DFT results

We ran r2SCAN+rVV10 on tetragonal (P42/nmc) Hf0.5Zr0.5O2 with Y on 12.5% of the cation sites, Ti on 6.25% of the cation sites and compensating vacancies on 3.12% of the O sites (stress-free, one quasi-random Hf13Zr13Y4Ti2O62 cell) (remark: not checked against measurements; the tetragonal cell is distorted, and is tetragonal only on average) and found that its direction-averaged optical permittivity is 4.81.
We ran HSE06 hybrid DFT on tetragonal (P42/nmc) HfO2 with Mo on 12.5% of the cation sites and compensating vacancies on 6.25% of the cation sites (stress-free, one quasi-random Hf26Mo4O64 cell) (remark: not checked against measurements; the tetragonal cell is distorted, and is tetragonal only on average) and found that its direction-averaged optical permittivity is 4.51.
When Yb-doped monoclinic ZrO2 (P21/c) with Yb on 18.8% of cation sites and charge-compensating vacancies on 4.69% of O sites (zero external stress, random alloy modelled by one Zr26Yb6O61 SQS) is calculated with HSE06 hybrid DFT (remark: not checked against measurements; the monoclinic phase is strongly distorted), the direction-averaged optical permittivity is 4.31.
We ran DFT-LDA on HfO2 with the monoclinic P21/c structure and 3.12% cationic substitution by Ti (zero external stress, random alloy modelled by one Hf31TiO64 SQS) (remark: not checked against measurements) and found that its direction-averaged optical permittivity is 5.06.
When lanthanum and tantalum co-doped tetragonal-phase Hf0.5Zr0.5O2 (P42/nmc), at 3.12% and 3.12% of cation sites, respectively (zero external stress, random alloy modelled by one Hf15Zr15LaTaO64 SQS) is calculated with DFT-LDA (remark: not checked against measurements), the direction-averaged optical permittivity is 5.42.
We ran r2SCAN meta-GGA on polar orthorhombic (Pca21) ZrO2 with Lu on 18.8% of the cation sites and compensating vacancies on 4.69% of the O sites (stress-free, one quasi-random Zr26Lu6O61 cell) (remark: not checked against measurements; the polar phase is strongly distorted) and found that its direction-averaged optical permittivity is 4.80.
We ran r2SCAN+rVV10 on Sb-doped monoclinic Hf0.5Zr0.5O2 (P21/c) with Sb on 18.8% of cation sites and charge-compensating vacancies on 4.69% of O sites (zero external stress, random alloy modelled by one Hf13Zr13Sb6O61 SQS) (remark: not checked against measurements) and found that its direction-averaged optical permittivity is 5.01.
When monoclinic (P21/c) HfO2 with Y on 12.5% of the cation sites and compensating vacancies on 3.12% of the O sites, with the dopants filling adjacent cation planes in turn, normal to the polar phase's c axis (stress-free, Hf28Y4O62 cell) is calculated with DFT-LDA (remark: not checked against measurements), the direction-averaged optical permittivity is 4.86.
When ZrO2 with the monoclinic P21/c structure and 12.5% cationic substitution by Te (zero external stress, random alloy modelled by one Zr28Te4O64 SQS) is calculated with DFT (PBEsol) (remark: not checked against measurements), the direction-averaged optical permittivity is 5.61.
We ran DFT-LDA on monoclinic (P21/c) ZrO2 with Sr on 3.12% of the cation sites and compensating vacancies on 1.56% of the O sites (stress-free, one quasi-random Zr31SrO63 cell) (remark: not checked against measurements) and found that its direction-averaged optical permittivity is 5.23.
We ran DFT (PBEsol) on polar orthorhombic (Pca21) ZrO2 with Nb on 6.25% of the cation sites and N on 3.12% of the anion sites (zero external stress, random alloy modelled by one Zr30Nb2O62N2 SQS) (remark: not checked against measurements) and found that its direction-averaged optical permittivity is 5.75.
We ran r2SCAN meta-GGA on Mn-doped, O-deficient tetragonal Hf0.5Zr0.5O2 (P42/nmc) with Mn on 3.12% of cation sites and compensating vacancies on 1.56% of O sites (zero external stress, random alloy modelled by one Zr16Hf15MnO63 SQS) (remark: not checked against measurements) and found that its direction-averaged optical permittivity is 4.89.
When P42/nmc-phase Hf0.5Zr0.5O2 with 3.12% Al and 3.12% Y cation substitution, compensated by vacancies on 1.56% of the O sites (zero external stress, random alloy modelled by one Hf15Zr15AlYO63 SQS) is calculated with r2SCAN+rVV10 (remark: not checked against measurements; the tetragonal cell is distorted, and is tetragonal only on average), the direction-averaged optical permittivity is 4.82.
We ran r2SCAN meta-GGA on polar orthorhombic (Pca21) Hf0.5Zr0.5O2 with Al on 6.25% of the cation sites and Ta on 6.25% of the cation sites (zero external stress, random alloy modelled by one Hf14Zr14Al2Ta2O64 SQS) (remark: not checked against measurements) and found that its direction-averaged optical permittivity is 4.84.
When Ba-doped monoclinic Hf0.5Zr0.5O2 (P21/c) with Ba on 9.38% of cation sites and charge-compensating vacancies on 4.69% of O sites (zero external stress, random alloy modelled by one Zr15Hf14Ba3O61 SQS) is calculated with r2SCAN meta-GGA (remark: not checked against measurements), the direction-averaged optical permittivity is 4.62.
We ran HSE06 hybrid DFT on monoclinic (P21/c) HfO2 with Dy on 12.5% of the cation sites and compensating vacancies on 3.12% of the O sites (stress-free, one quasi-random Hf28Dy4O62 cell) (remark: not checked against measurements) and found that its direction-averaged optical permittivity is 4.17.
We ran r2SCAN meta-GGA on Si-substituted HfO2 with the tetragonal P42/nmc structure and an Si cation fraction of 3.12% (zero external stress, random alloy modelled by one Hf31SiO64 SQS) (remark: not checked against measurements; the tetragonal cell is distorted, and is tetragonal only on average; the cell is held, and may deform if free) and found that its direction-averaged optical permittivity is 4.58.
We ran r2SCAN meta-GGA on niobium-doped tetragonal ZrO2 (P42/nmc), 12.5% of cation sites occupied by Nb, with compensating vacancies on 3.12% of cation sites (zero external stress, random alloy modelled by one Zr27Nb4O64 SQS) (remark: not checked against measurements; the tetragonal cell is distorted, and is tetragonal only on average) and found that its direction-averaged optical permittivity is 5.16.
When Fe-doped monoclinic ZrO2 (P21/c) with Fe on 6.25% of cation sites and charge-compensating vacancies on 1.56% of O sites (zero external stress, random alloy modelled by one Zr30Fe2O63 SQS) is calculated with r2SCAN+rVV10 (remark: not checked against measurements), the direction-averaged optical permittivity is 4.96.
We ran r2SCAN+rVV10 on Be-doped, O-deficient tetragonal Hf0.5Zr0.5O2 (P42/nmc) with Be on 3.12% of cation sites and compensating vacancies on 1.56% of O sites (-2% biaxial strain relative to the polar phase's (001) plane, lowest-energy orientation for this phase, one Zr16Hf15BeO63 SQS cell) (remark: not checked against measurements) and found that its direction-averaged optical permittivity is 4.87.
When P42/nmc-phase HfO2 with 12.5% Al and 6.25% Si cation substitution, compensated by vacancies on 3.12% of the O sites (zero external stress, random alloy modelled by one Hf26Al4Si2O62 SQS) is calculated with r2SCAN+rVV10 (remark: not checked against measurements; the tetragonal cell is distorted, and is tetragonal only on average), the direction-averaged optical permittivity is 4.40.
We ran DFT (PBEsol) on o-ZrO2 (Pca21) with Ce on 12.5% of cation sites in a clustered arrangement (fully relaxed Zr28Ce4O64 supercell) (remark: not checked against measurements) and found that its direction-averaged optical permittivity is 5.82.
When 6.25 cat.% Ge-doped tetragonal ZrO2 (P42/nmc), dopants filling adjacent cation planes in turn normal to the polar-phase c axis (fully relaxed Zr30Ge2O64 supercell) is calculated with DFT (PBEsol) (remark: not checked against measurements), the direction-averaged optical permittivity is 5.52.
When Ga-doped, O-deficient tetragonal ZrO2 (P42/nmc) with Ga on 6.25% of cation sites and compensating vacancies on 1.56% of O sites (-3% biaxial strain relative to the polar phase's (111) plane, lowest-energy orientation for this phase, one Zr30Ga2O63 SQS cell) is calculated with r2SCAN+rVV10 (remark: not checked against measurements; the tetragonal cell is distorted, and is tetragonal only on average), the direction-averaged optical permittivity is 4.96.
When Dy-doped monoclinic Hf0.5Zr0.5O2 (P21/c) with Dy on 18.8% of cation sites and charge-compensating vacancies on 4.69% of O sites (zero external stress, random alloy modelled by one Hf13Zr13Dy6O61 SQS) is calculated with DFT-LDA (remark: not checked against measurements), the direction-averaged optical permittivity is 4.92.
We ran DFT-LDA on Zr:HfO2 in the monoclinic P21/c structure at 25% cation substitution, the dopants filling consecutive adjacent cation planes normal to the polar phase's c axis (fully relaxed Hf24Zr8O64 supercell) (remark: not checked against measurements) and found that its direction-averaged optical permittivity is 5.06.
When tetragonal (P42/nmc) HfO2 with Al on 6.25% of the cation sites and compensating vacancies on 1.56% of the O sites (clamped to the polar phase's (111) plane at +3% biaxial strain, in its own lowest orientation, one quasi-random Hf30Al2O63 cell) is calculated with DFT-LDA (remark: not checked against measurements; the tetragonal cell is distorted, and is tetragonal only on average), the direction-averaged optical permittivity is 4.99.
We ran DFT (PBEsol) on Ca-doped, O-deficient tetragonal ZrO2 (P42/nmc) with Ca on 3.12% of cation sites and compensating vacancies on 1.56% of O sites (0% biaxial strain relative to the polar phase's (001) plane, lowest-energy orientation for this phase, one Zr31CaO63 SQS cell) (remark: not checked against measurements) and found that its direction-averaged optical permittivity is 5.47.
When polar orthorhombic (Pca21) Hf0.5Zr0.5O2 with Y on 18.8% of the cation sites and compensating vacancies on 4.69% of the O sites (stress-free, one quasi-random Hf13Zr13Y6O61 cell) is calculated with HSE06 hybrid DFT (remark: not checked against measurements; the polar phase is strongly distorted; a more distorted form of the stress-free polar phase is lower), the direction-averaged optical permittivity is 4.34.
We ran DFT-LDA on monoclinic (P21/c) Hf0.5Zr0.5O2 with Ti on 18.8% of the cation sites (stress-free, one quasi-random Hf13Zr13Ti6O64 cell) (remark: not checked against measurements) and found that its direction-averaged optical permittivity is 5.54.
We ran HSE06 hybrid DFT on polar orthorhombic (Pca21) ZrO2 with Sn on 12.5% of the cation sites (stress-free, one quasi-random Zr28Sn4O64 cell) (remark: not checked against measurements) and found that its direction-averaged optical permittivity is 4.60.
When ZrO2 in the monoclinic P21/c phase, Y substituting on 6.25% of cation sites and F on 3.12% of anion sites (zero external stress, random alloy modelled by one Zr30Y2O62F2 SQS) is calculated with DFT (PBEsol) (remark: not checked against measurements), the direction-averaged optical permittivity is 5.16.